Calculations on K on Si's site in beta-Si3N4 (P63/m) (charge -3, K relaxed off the site, like an interstitial beside a vacancy) with DFT (PBEsol) (remark: its small supercell probably lowers the symmetry; rough, as a distortion around the defect is nearly unstable) yield a smallest eigenvalue of the on-site force-constant matrix of K of 2.9 eV/Å², an on-site force constant of K along the intermediate principal axis of 7.3 eV/Å² and a K self-force constant along the stiffest principal axis of 14.5 eV/Å².
With harmonic transition-state theory on RPBE//rev-vdW-DF2, we obtain for the reaction TaCp2N* → TaCp2* + N* on N-terminated ε-TaN(10-11) (remark: the saddle has no imaginary mode on a rigid slab; the barrier may be far too high, as the path may not begin at the reactant's lowest pose) a log10 of the reverse rate constant in s⁻¹ at 300 °C, per site at unit coverages of -1.4.
Calculations on an unsupported 1.75-nm-thick nanosheet with (0001) faces, made of hexagonal molybdenum phosphide (P$\bar{6}$m2) (thickness 11 atomic layers, two P-terminated surfaces, T = 300 K, I ∥ [11$\bar{2}$0], resolved by atomic-sphere weights) with r2SCAN meta-GGA yield a ballistic conductance projected onto layer 5 from the top (P), normalised to the total of 0.5 %.
With r²SCAN ΔSCF on r²SCAN+rVV10 geometries, we obtain for a surface O atom (bonded to H and 2 Ti; 1.1 Å below the adsorbate-free surface's top heavy atom) beside the adsorbed product of the step O-TiCl3* + H2O → O-TiCl2(OH)* + HCl (earlier: TiCl4 binds at O-H and loses Cl as HCl) on (001)-oriented anatase TiO$_2$ after surface hydroxylation (4.7 × 10¹⁴ terminal OH groups/cm²) (coverage 0.78 × 10¹⁴ cm⁻²) (remark: its lab check passed, but had no case like this; the real surface's full reconstruction is left out; the product may have lower forms) an O 1s BE (vs. E$_{vac}$ of the adsorbate-free surface, one-point calibration to experiment) of 537.18 eV, an O 1s core-level shift with respect to the substrate line of 1.53 eV, an initial-state component of the O 1s binding energy shift with respect to the substrate line of 0.34 eV and a ΔBE_final(O 1s) vs. substrate peak of 1.19 eV.
With one-shot HSE06 on r²SCAN+rVV10 orbitals and geometries, we obtain for an unsupported w-GaN(0001) film (P6_3mc, 10 cation layers) (2×2 slab, positive and negative faces covered with OH⁻ and H⁺, respectively, at 3 per 35 Å² each) (remark: not checked against measurements; sensitive to the arrangement of H; the k-mesh can miss a band edge) a bulk-based EA of the positively polarized surface of 2.72 eV.
Calculations on the recoil ejection of H from the surface of (110)-oriented Si slab with one Si-H bond per top atom, to which 0.8 HCl per nm² is then added (hydrogen at the very top of the slab, attached through 1 H–Si bond, recoiling perpendicularly outward, 0 K, 1.25 nm² cell) with r²SCAN molecular dynamics (remark: this method missed its lab check on differences between elements' cohesive energies; from the kinematics of one elastic head-on hit from behind, so not a sputtering threshold) yield a minimum incident He ion energy to reach the recoil threshold of 5.86 eV, a minimum incident Ne ion energy to reach the recoil threshold of 20.8 eV, a minimum incident Ar ion energy to reach the recoil threshold of 39.2 eV, a minimum incident Kr ion energy to reach the recoil threshold of 80.2 eV, a minimum incident Xe ion energy to reach the recoil threshold of 125 eV and a threshold electron energy for knock-on ejection of 1.73 keV.
Calculations on Ga on B's site at the coherent twin boundary on (111) in BP (F-43m) (a rotation twin, charge 0) with r²SCAN (VASP) yield a relaxation volume far from the fault of 14.6 Å³.
Calculations on substitutional S on the Si sublattice with added H, near the interface of HfO$_2$/SiO$_2$ on Si$_{0.75}$Ge$_{0.25}$(001) with the in-plane lattice constant of Si (2.5 Å beneath interface 1 in Si$_{0.75}$Ge$_{0.25}$, upper (001) Si$_{0.75}$Ge$_{0.25}$–SiO$_2$ interface) with r2SCAN meta-GGA (remark: one site in one model; the same calculation in HSE06 missed its lab check) yield an ε(+1/0) − E$_{VBM}$, Si$_{0.75}$Ge$_{0.25}$ of 0.41 eV.
Calculations on a Ru atom occupying a Ge lattice site ($\mathrm{Ru_{Ge}}$) in tetragonal germanium dioxide (charge +1, spin 3/2, about D2h symmetry, nucleus: Ru with 6 O at 1.91 to 1.94 Å, part of the defect and with the most spin) with PBEsol on HSE06 geometries (remark: transition-metal guests' couplings missed their lab check; not a gapped ground state in this method; the orbital term is left out, and may be large) yield a ¹⁰¹Ru Fermi-contact hyperfine parameter of 38.6 MHz and a b(¹⁰¹Ru) [A∥ = a + 2b] of -1.52 MHz.
With B2GP-PLYP-D3(BJ)//ωB97X-D3(BJ), we obtain for the gas-phase dissociation SbMe2(NHtBu) → SbMe2 + NHtBu (remark: not checked against measurements) a bond dissociation energy (BDE) at 0 K of 2.56 eV.
With r²SCAN ΔSCF, we obtain for a random atom in amorphous oxide with a metal composition of In:Ga:Zn = 1:4:1 (no defects) (remark: not checked against measurements; a learned potential made the glass) a Ga 2p BE shift vs. the defect-free film's Ga mean (average of 16 sites) of -0.01 eV, a minimum ΔE$_B$(Ga 2p) over 16 sites, referenced to the mean for Ga in the defect-free film of -0.35 eV, a Ga 2p BE shift vs. the defect-free film's Ga mean (highest of 16 sites) of 0.37 eV, a 1-standard-deviation spread of the Ga 2p XPS chemical shift over 16 sites of 0.19 eV, an In 3d BE shift vs. the defect-free film's In mean (average of 16 sites) of -0.07 eV and a minimum ΔE$_B$(In 3d) over 16 sites, referenced to the mean for In in the defect-free film of -0.50 eV.
With DD-r²SCAN, we obtain for the Zn–Ca complex ($\mathrm{Zn_{Al}}$–$\mathrm{Ca_{Al}}$) in wurtzite aluminum nitride (global-minimum configuration found for each charge state) (remark: not checked against measurements) a lowest of the three principal elastic dipole components, charge -1, Fermi level pinned to the VBM (positive = lattice dilation) of 11.4 eV, an intermediate principal value of the force dipole tensor (elastic dipole, positive for dilation of the crystal) in the -1 charge state, E$_F$ at the valence band top of 27.9 eV and a P$_{max}$(q = -1, E$_F$ = E$_{VBM}$), largest eigenvalue of the elastic dipole tensor (positive = expansion) of 28.0 eV.